Formula; Case; Method; Remark; Result
fluorine substituting for oxygen in amorphous indium gallium zinc oxide (In:Ga:Zn = 5:1:3); host O site with Ga/Zn/In/In neighbours originally at 1.92/2.14/2.26/2.28 Å; HISS; "a learned potential made the glass; not checked against measurements; one site in one model; one of its charges may have a lower form"; E_CBM - E(+/-) -0.62 eV
clean wz-ZnO(10-10) surface; "surface Zn atom (bonded to 3 O, and to O of the adsorbate; level with the adsorbate-free surface's top heavy atom) beside the adsorbed product of the step AlMe2(OiPr) → AlMe(OiPr)* + Me*, surface coverage 0.75 nm⁻²"; r2SCAN+rVV10; the product may have lower forms; "minimum bond distance r_min(Zn–O) 1.87 Å; largest bonded Zn–O distance 2.00 Å; bond length between surface Zn and adsorbate O 2.05 Å"